Calculated properties

Q: What does r2SCAN give for FeCuC [P-1]?
A: The E<sub>f</sub> is 0.05 eV per atom.

Q: What does r2SCAN+rVV10 give for IrSbTe4 [P-1]?
A: The V/N is 28.9 Å³/atom.

Q: What does r2SCAN+U+rVV10 give for Cr<sub>2</sub>CuO<sub>6</sub> [P4<sub>2</sub>/mnm]?
A: The theoretical density is 5.18 g/cm^3, the E<sub>hull</sub> (compound itself excluded from the hull) is 107 meV atom⁻¹ and the DOS at E<sub>F</sub> is 0.24 per eV per atom.

Q: What does r2SCAN give for In<sub>3</sub>Ni<sub>2</sub>Sc<sub>4</sub>Si [Amm2]?
A: The theoretical density is 5.85 g/cm^3, the E<sub>hull</sub> (compound itself excluded from the hull) is 51 meV atom⁻¹, the E<sub>coh</sub> per atom is 4.35 eV per atom and the DOS at E<sub>F</sub> is 0.51 per eV per atom.

Task: estimate the r2SCAN+rVV10 result for ordered Cs<sub>0.5</sub>Na<sub>0.5</sub>MnP [P4/nmm].
Answer: E<sub>f</sub> -0.69 eV per atom

Task: estimate the r2SCAN+D4 result for Ge<sub>2</sub>Sb<sub>4</sub>Te<sub>3</sub> [P-3m1].
Answer: G 19 GPa and Young's modulus 47 GPa

Q: What does r2SCAN+rVV10 give for P<sub>4</sub>S<sub>5</sub> [P2<sub>1</sub>]?
A: The E<sub>f</sub> is -0.19 eV per atom.
Measurements on it find a formation enthalpy of -72.8 kcal/mol, or -0.351 eV/atom (298 K).

Q: What does HSE06 give for Mn<sub>2</sub>BiSmSi<sub>2</sub>O<sub>10</sub> [C2] (remark: 4f levels left out)?
A: The calculated smallest valence-to-conduction band separation at the same k-point is 3.83 eV and the calculated E<sub>g</sub> (with SOC) is 3.65 eV.

Task: estimate the r2SCAN result for NiCuO<sub>3</sub> (120) [Cmmm] (remark: perhaps lowered by a distortion).
Answer: E<sub>surf</sub> 1.25 J/m^2

Task: estimate the r2SCAN+rVV10 result for Hf<sub>2</sub>Si<sub>3</sub>Bi<sub>2</sub> [P-1].
Answer: V/N 21.9 Å³/atom

Task: estimate the r2SCAN result for Ta<sub>2</sub>SrH<sub>6</sub> (110) [Cc].
Answer: E<sub>surf</sub> 1.03 J/m^2

Task: estimate the r2SCAN result for Al<sub>6</sub>CuPd<sub>3</sub>Fe<sub>2</sub> (0001) [P-3m1].
Answer: E<sub>surf</sub> 1.50 J/m^2